orthorhombic Nb₄Mo₃Pt (Pmmm) / LDA / density of states within about 0.2 eV of the Fermi level: 0.709 states/eV per atom
BaSrZnB2O6 (Cm) / r2SCAN+D3(BJ) / electron effective mass: 0.50 electron masses
monoclinic Zn₄SeS₂Te (Cm), +1.2% uniaxial strain parallel to [100] / Stillinger-Weber (force field) / energy relative to the unstrained cell: 0.927 meV/atom / uniaxial stress, positive in tension: 1.089 GPa
Ca2Rh (I4/mmm) / r2SCAN / density of states within about 0.2 eV of the Fermi level: 0.502 states/eV per atom / mean Fermi velocity: 6.274 10⁵ m/s / Drude plasma energy (mean over directions): 4.868 eV / Drude plasma energy (in the basal plane): 4.918 eV / Drude plasma energy (along c): 4.766 eV / resistivity times mean free path, ρλ (mean over directions): 15.19 10⁻¹⁶ Ω m²